Simulation summary

When the AlCoNb(100) surface (Pnma) (12.1 Å thick film) is calculated with TASK, the work function φ is 3.9 eV. When the Ga2CaSr2Ge2(010) surface (Immm) (6.9 Å thick film) is calculated with PBEsol, the work function φ is 3.4 eV. When the Ru2GeSi(001) surface (P21) (14.3 Å thick film) is calculated with TPSS, the work function φ is 4.5 eV. We ran WC on the (110) surface of Ta5VMo4 (P4/mmm) (9.0 Å film) and found that its work function φ is 4.4 eV. When an atomically thin sheet of HfSTe (P3m1) (1-layer) is calculated with LDA (remark: doubtful), the work function φ is 5.1 eV. We ran SOGGA on the Hf2ScN3(10-10) surface (P-3m1) (5.5 Å thick film) and found that its work function φ is 4.1 eV. When the CoNbTa(110) surface (Fmmm) (6.4 Å thick film) is calculated with PBEsol, the work function φ is 4.3 eV. When the CoLaSb2(100) surface (P4/nmm) (6.5 Å thick film) is calculated with PBEsol, the work function φ is 3.6 eV. We ran HSE06 on the Ru5Ta2As(100) surface (Pbam) (5.4 Å thick film) and found that its work function φ is 4.3 eV. When the Cu4Au5Mg(101) surface (P4/mmm) (12.4 Å thick film) is calculated with r²SCAN+SOC, the work function φ is 4.5 eV. We ran LDA on the Ir3Si2(11-20) surface (P-3m1) (7.9 Å thick film) and found that its work function φ is 5.2 eV. When substitutional Zn on the In site in a sheet of GaInTe2 (1 out of 9) is calculated with PBEsol (remark: doubtful), the work function φ is 5.2 eV. When the ZnAu5Sr(100) surface (I-4m2) (3.6 Å thick film) is calculated with PBEsol, the work function φ is 4.9 eV. When the Sn2AuPd3Sb6(0001) surface (R-3) (11.3 Å thick film) is calculated with r2SCAN, the work function φ is 4.4 eV. We ran PBEsol on a (010) slab of CoPtGe (around 9 Å in thickness, indices relative to the ordered structure's axes, outermost Co exchanged for Ni) and found that its work function φ is 5.0 eV. We ran HSE06 on a (100) slab of InPtRhHf (about 8 Å thick, with thallium in place of the outermost indium) and found that its work function φ is 4.3 eV. When the Al6Ta(001) surface (I4/mmm) (14.3 Å thick film) is calculated with r²SCAN+SOC, the work function φ is 4.4 eV. We ran r²SCAN+D3(BJ) on the ZnLa3N(11-20) surface (R-3c) (14.1 Å thick film) and found that its work function φ is 2.2 eV. When the (010) surface of VHf2NbC4 (C2/m) (4.7 Å film) is calculated with r2SCAN, the work function φ is 3.8 eV. We ran HLE17 on the (110) surface of CuSnSb2 (I-42d) (4.3 Å film) and found that its work function φ is 5.5 eV. We ran HISS on the Pd13Rh2(010) surface (P-1) (11.6 Å thick film) and found that its work function φ is 4.8 eV. When the Pt2GeSi2(010) surface (P21/m) (7.2 Å thick film) is calculated with TM, the work function φ is 4.7 eV. We ran vdW-DF3-opt1 on the La2BaO2(101) surface (I4/mmm) (8.1 Å thick film) and found that its work function φ is 2.5 eV. When the (100) surface of Li3UO4 (I4/mmm) (6.7 Å film) is calculated with PBEsol (remark: doubtful), the work function φ is 2.1 eV.